Simulation summary

PET-OMat-S (machine-learned potential) predicts that PbGeCSi (R3m) has a lowest optical phonon frequency at Γ (imaginary shown as negative) of 70.53 cm-1.
PET-OMAD-S (machine-learned potential) gives Si3C2Ge (I-4m2) a lowest optical phonon frequency at Γ (imaginary shown as negative) of 144.7 cm-1.